Simulation summary

As measured, unstrained Ru (hexagonal, P63/mmc) has a band gap of 0 eV (a metal, no gap). Within HSE06 hybrid DFT, hcp Ru (space group P63/mmc) (+2% uniaxial strain along [1-100], other dimensions held) is found to have a theoretical band gap Eg of 0.0 eV.

Within DSH, CsRb2At3 (space group No. 164) ((0001)-plane biaxial strain: +1%, cell clamped out of plane) is found to have a theoretical band gap Eg of 5.5 eV.

Ta4GeSiN2 (space group P-6m2) was studied in HSE06 hybrid DFT, where its theoretical band gap Eg equals 0.0 eV.

TiPdAuIn (space group No. 216) was studied in HISS+SOC, where its theoretical band gap Eg equals 0.0 eV.

Within DFT (PBEsol), Ga3BN3P (space group P3m1) is found to have a theoretical band gap Eg of 0.4 eV.

Within HSE06 hybrid DFT, LuRhH6 (space group No. 166) is found to have a theoretical band gap Eg of 1.7 eV.

Experiment gives YCuO2 (phase not stated) an optical gap of 3.5 eV. hexagonal delafossite YCuO2 was studied in QSGW, where its theoretical band gap Eg equals 5.2 eV.

Ga2S2Te (space group Cc) (-3% uniaxial strain along [100]) was studied in evGW0@PBEsol, where its theoretical band gap Eg equals 2.9 eV.

Within evGW@r2SCAN, GaPOS3 (space group P1) (+1.2% uniaxial strain along [001]) is found to have a theoretical band gap Eg of 5.4 eV.

Nb2Ni3Co (space group R-3m) (at 2.5 GPa) was studied in HSE06 hybrid DFT, where its theoretical band gap Eg equals 0.0 eV.

Within DFT-LDA, CrCo2In (space group No. 225) is found to have a theoretical band gap Eg of 0.0 eV.

Ga3TeSe2 (space group No. 8) ((001) plane strained biaxially by +1%) was studied in r2SCAN+D4, where its theoretical band gap Eg equals 1.2 eV.